Crystal & Space group & Method & Compression modulus [GPa] \\
\hline
SnGeSe$_2$ & Pmc2$_1$ & r2SCAN+rVV10 & 30 \\
Si$_5$As$_6$O$_{25}$ & R3 & DFT-r2SCAN & 75 \\
SmNbO$_4$ & C2/c & DFT-r2SCAN & 140 \\
KCrO$_3$F & P1 & DFT-r2SCAN & 25 \\
Nb$_2$OsB$_2$ & P4/mnc & DFT-r2SCAN & 300 \\
BeNiAl$_4$O$_8$ & P6$_3$mc & r2SCAN+U & 221 \\
PdAuBi$_3$ & Pm & r2SCAN+rVV10 & 68 \\
Hf$_3$NbGaGe$_7$ & Imm2 & DFT-r2SCAN & 127 \\
CsLa$_3$SnTe$_3$ & P2/m & r2SCAN+rVV10 & 37 \\
Y$_6$AlGe$_2$S$_{14}$ & P3 & DFT-r2SCAN & 65 \\
MgRu30Zn4Si & P-1 & DFT-r2SCAN & 270 \\
K$_2$Se$_2$ & P$\bar{6}$2m & r2SCAN+rVV10 & 19 \\